DFT results

## EuMg<sub>2</sub>Al<sub>2</sub>N<sub>4</sub> in Cm, #8, 151Eu Mössbauer spectrum
DFT-r2SCAN results
Eu isomer shift relative to EuF<sub>3</sub>: -11.2 mm/s
quadrupole coupling eQV_zz at the Eu site: -4.64 mm/s
main component V<sub>zz</sub> of the EFG tensor at Eu: -3.69 ×10²¹ V/m²
η<sub>Q</sub>(Eu): 0.88

## Rb<sub>5</sub>EuMo<sub>4</sub>O<sub>16</sub> in P2/m, #10, 151Eu Mössbauer spectrum
DFT-r2SCAN results
Eu isomer shift relative to EuF<sub>3</sub>: 1.2 mm/s

## K<sub>2</sub>EuTa<sub>5</sub>O<sub>15</sub> in Pbam, #55, 151Eu Mössbauer spectrum
DFT-r2SCAN results
Eu isomer shift relative to EuF<sub>3</sub>: -1.6 mm/s

## CaEu<sub>2</sub>MoO<sub>6</sub> in P2<sub>1</sub>/c, #14, 151Eu Mössbauer spectrum
DFT-r2SCAN results
Eu isomer shift relative to EuF<sub>3</sub>: -8.3 mm/s

## Eu(TeO<sub>3</sub>)Br in Pnma, #62, 151Eu Mössbauer spectrum
DFT-r2SCAN results
Eu isomer shift relative to EuF<sub>3</sub>: 1.1 mm/s

## EuZn<sub>2</sub>Si<sub>2</sub>O<sub>7</sub> in Cmcm, #63, 151Eu Mössbauer spectrum
DFT-r2SCAN results
Eu isomer shift relative to EuF<sub>3</sub>: -13.8 mm/s
quadrupole coupling eQV_zz at the Eu site: 23.20 mm/s
main component V<sub>zz</sub> of the EFG tensor at Eu: 18.5 ×10²¹ V/m²
η<sub>Q</sub>(Eu): 0.31

## EuTaO4 in P2/c, 151Eu Mössbauer spectrum
DFT-r2SCAN results
Eu isomer shift relative to EuF<sub>3</sub>: 1.7 mm/s

## EuZrS3 in Pnma, 151Eu Mössbauer spectrum
DFT-r2SCAN results
Eu isomer shift relative to EuF<sub>3</sub>: -10.6 mm/s
quadrupole coupling eQV_zz at the Eu site: -9.69 mm/s
main component V<sub>zz</sub> of the EFG tensor at Eu: -7.71 ×10²¹ V/m²
η<sub>Q</sub>(Eu): 0.39

## C<sub>7</sub>H<sub>17</sub>EuO<sub>11</sub> in P-1, #2, 151Eu Mössbauer spectrum
r²SCAN+rVV10 results
Eu isomer shift relative to EuF<sub>3</sub>: 0.8 mm/s

## EuHg5 in Cmmm, 151Eu Mössbauer spectrum
DFT-r2SCAN results
Eu isomer shift relative to EuF<sub>3</sub>: -10.3 mm/s
quadrupole coupling eQV_zz at the Eu site: -3.53 mm/s
main component V<sub>zz</sub> of the EFG tensor at Eu: -2.81 ×10²¹ V/m²
η<sub>Q</sub>(Eu): 0.57

## CsEuBr<sub>3</sub> in Pnma, #62, 151Eu Mössbauer spectrum
r²SCAN+rVV10 results
Eu isomer shift relative to EuF<sub>3</sub>: -13.6 mm/s
quadrupole coupling eQV_zz at the Eu site: -1.48 mm/s
main component V<sub>zz</sub> of the EFG tensor at Eu: -1.18 ×10²¹ V/m²
η<sub>Q</sub>(Eu): 0.83

## EuCO<sub>3</sub> in Pnma, #62, 151Eu Mössbauer spectrum
DFT-r2SCAN results
Eu isomer shift relative to EuF<sub>3</sub>: -14.6 mm/s
quadrupole coupling eQV_zz at the Eu site: 3.31 mm/s
main component V<sub>zz</sub> of the EFG tensor at Eu: 2.64 ×10²¹ V/m²
η<sub>Q</sub>(Eu): 0.14

## EuMg(CO<sub>3</sub>)<sub>2</sub> in R-3, #148, 151Eu Mössbauer spectrum
DFT-r2SCAN results
Eu isomer shift relative to EuF<sub>3</sub>: -14.6 mm/s
quadrupole coupling eQV_zz at the Eu site: -6.92 mm/s
main component V<sub>zz</sub> of the EFG tensor at Eu: -5.50 ×10²¹ V/m²
η<sub>Q</sub>(Eu): 0.00

## Eu(OH)Cl in P6<sub>3</sub>mc, #186, 151Eu Mössbauer spectrum
DFT-r2SCAN results
Eu isomer shift relative to EuF<sub>3</sub>: -13.2 mm/s
quadrupole coupling eQV_zz at the Eu site: 19.02 mm/s
main component V<sub>zz</sub> of the EFG tensor at Eu: 15.1 ×10²¹ V/m²
η<sub>Q</sub>(Eu): 0.00

## Fr<sub>2</sub>EuF<sub>4</sub> in I4/mmm, #139, 151Eu Mössbauer spectrum
DFT-r2SCAN results
Eu isomer shift relative to EuF<sub>3</sub>: -13.1 mm/s
quadrupole coupling eQV_zz at the Eu site: -3.20 mm/s
main component V<sub>zz</sub> of the EFG tensor at Eu: -2.55 ×10²¹ V/m²
η<sub>Q</sub>(Eu): 0.00

## CaEu<sub>2</sub>Al<sub>2</sub>Ge<sub>4</sub> in C2/m, #12, 151Eu Mössbauer spectrum
DFT-r2SCAN results
Eu isomer shift relative to EuF<sub>3</sub>: -9.3 mm/s
quadrupole coupling eQV_zz at the Eu site: -6.85 mm/s
main component V<sub>zz</sub> of the EFG tensor at Eu: -5.45 ×10²¹ V/m²
η<sub>Q</sub>(Eu): 0.67